Simulation summary

crystal; system; theory; remark; binding energy Eb of the hafnium 4f7/2 level with respect to the vacuum level of the surface without adsorbates (calibrated to one measured line) [eV]
aminated m-HfO2(001) (3.8 μ-NH2 nm⁻², 3.8 μ-OH nm⁻²); "surface Hf atom (bonded to 6 O, and to O of the adsorbate; 1.6 Å below the adsorbate-free surface's top heavy atom) beside reacted H2O (split into OH (on Hf) and H (on N)), coverage = 0.95/nm2"; r²SCAN ΔSCF on r²SCAN+rVV10 geometries; "its lab check passed, but had no case like this; the surface is metastable, as it has a lower form; its calibration, in a metal, may not carry over; other products may be lower; less sure for a transition metal in a compound"; 20.93